DFT results

Crystal & Space group & Case & Functional & Remark & Result \\
\hline
trigonal In$_7$GaTe$_2$Se$_6$ & P3m1 & neutral vacancy on the indium sublattice (V$_{\mathrm{In}}$) (site 6 of 7), supercell size: 48 atoms & DD-RSH-CAM & doubtful & net spin magnetisation per cell 0.500 μ_B; maximum site-projected spin moment 0.038 μ_B \\
orthorhombic VGa$_2$O$_4$ & Imma & niobium substituting for vanadium (Nb$_{\mathrm{V}}$), substituted fraction x = 1/4 & DFT (r2SCAN) & doubtful: the average over energy may be far from the value at the Fermi level itself, and can even change the other way & average DOS within approximately ±0.4 eV of the Fermi level 0.144 states/eV per atom \\
Sn5Ge9Si2 & Cm & neutral Sn-on-Ge antisite (site 7 of 9), 48-atom cell & HSE03 & - & average DOS within approximately ±0.4 eV of the Fermi level 0.060 states/eV per atom \\
monoclinic BaSrCrO$_4$ & P2$_1$/m & (100) surface, film thickness 11.1 Å & SevenNet-0 (machine-learned potential) & - & surface formation energy 0.55 J/m2 \\
HfMoSi4 & P4/mmm & (110) surface, 6.8 Å film & TM & - & average DOS within approximately ±0.2 eV of the Fermi level 0.639 states/eV per atom \\
SrMgZnGe2 & I-4m2 & - & DFT-PBEsol & without LO-TO splitting & highest Γ-point phonon frequency 277 1/cm \\
monoclinic KNa$_2$Au$_3$C$_6$ & C2/m & - & SOGGA & - & shear sound speed (polycrystalline) 2.052 km s⁻¹; θ$_D$ from the mean sound velocity 252.5 K \\
tetragonal Ir$_2$ZnGa & P4/mmm & (110) surface, film thickness 12.7 Å & WC & doubtful & average DOS within approximately ±0.2 eV of the Fermi level 0.615 states/eV per atom \\
tetragonal TiV$_5$Mn$_4$ & P4/mmm & (101) surface, film thickness 11.2 Å & HSEsol & - & vacuum work function 4.00 eV \\
orthorhombic Hf$_2$Zr$_3$Rh$_3$ & Immm & (100) surface, film thickness 6.8 Å & DFT-PBEsol & - & vacuum work function 3.77 eV \\
cubic NbV$_2$ & Fd$\bar{3}$m & neutral hydrogen at an interstitial site (H$_{\mathrm{i}}$), 24-atom host supercell, Nb-rich regime & PET-MAD-S 1.6 (machine-learned potential) & - & defect formation enthalpy ΔH$_f$ -0.44 eV \\
trigonal Hf$_3$Zr$_3$ZnBi$_2$ & P31m & - & BEEF-vdW & - & average DOS within approximately ±0.4 eV of the Fermi level 0.621 states/eV per atom \\
orthorhombic InAl$_2$P$_2$Sb & Imm2 & - & hybrid DFT (HSE06) & - & enthalpy of formation -0.43 eV per atom \\
tetragonal ZrMoO$_4$ & I4$_1$/amd & (110) surface, film thickness 5.3 Å & HISS & - & maximum site-projected spin moment 1.466 μ_B \\
rhombohedral Sr$_2$OsRhO$_6$ & R$\bar{3}$ & - & hybrid DFT (HSE06) & - & magnetic moment per atom 0.30 μB/atom \\
hexagonal SrCaGe & P$\bar{6}$2m & (10$\bar{1}$0) surface, film thickness 6.9 Å & hybrid DFT (HSE06) & doubtful: it includes the strain energy of another functional's geometry & surface formation energy 0.71 J/m2 \\